DFT results

optB88-vdW run on LuPbAsI2 (space group P-6m2) finished: enthalpy of formation = -0.67 eV per atom
GGA-PBEsol run on NiPt (space group R-3m, No. 166), in the NiCu lattice finished: average nearest-neighbor distance ⟨d_NN⟩ = 2.476 angstrom, average of the 12 shortest interatomic distances from the Pt site = 2.483 angstrom
r²SCAN run on Bi2Ga3P (space group Imm2, No. 44) finished: DOS within ~0.2 eV of E_F = 0.034 states/eV per atom
LDA run on Br2InP2V (space group P-6m2, No. 187), -1% strain applied along the [1-100] axis finished: DOS within ~0.2 eV of E_F = 0.533 states/eV per atom, strain energy = 0.391 meV per atom, σ_uniaxial (tensile > 0) = -0.582 GPa
WC run on FeB-type hafnium monosilicide finished: DOS within ~0.4 eV of E_F = 0.273 states/eV per atom
GGA-PBE run on InNaO (space group P4/mmm, No. 123) finished: DOS within ~0.2 eV of E_F = 0.213 states/eV per atom, mean magnitude of the group velocity on the Fermi surface = 6.010 10⁵ m/s
LDA run on Ce2O6Zr (space group P-3m1, No. 164) finished: enthalpy of formation = -3.82 eV per atom
GFN1-xTB (tight binding) run on Al4AsP2Sb (space group Pmm2, No. 25), +2% strain applied along the [010] axis finished: wavenumber of the lowest-lying optical phonon at the Brillouin zone centre (negative if imaginary) = 40.12 cm-1